DFT results

At the r2SCAN+rVV10 level, the reaction Si-O + H2S → Si-SH + H-O of one molecule with one Si-O bond in amorphous organosilicate dielectric (SiCOH) with a CH2 bridge fraction of 0.25 (model composition Si32C16O48H32) (before reaction, with the molecule sitting by one 1.64 Å bond chosen for a low TS, where the attacked Si has bonds to 3 O and 1 C, and the leaving O to 2 Si with a bond angle of 135°) (remark: the glass is a bond-switching model) shows a Bader charge on Si at the site of attack of 3.15 e, a Bader charge of the leaving oxygen of -1.64 e, a QTAIM charge of the molecule's S atom of 0.07 e and a transferred-H Bader charge of -0.03 e.
According to r2SCAN+rVV10, the reaction Si-C + HCl → Si-Cl + H-C of one molecule with one Si-C bond in amorphous SiC:H with a hydrogen content of 42 at.% (simulation cell Si40C44H60) (at one 1.88 Å bond picked for a low transition state, with the attacked Si bonded to 3 C and 1 Si, and the leaving C to 2 H and 2 Si at angles of 111°, 111° and 112° to the bond, at the transition state) (remark: the glass is a bond-switching model) has a Bader charge on Si at the site of attack of 1.80 e, a Bader charge of the leaving carbon of -1.11 e, a QTAIM charge of the molecule's Cl atom of -0.71 e and a transferred-H Bader charge of 0.18 e.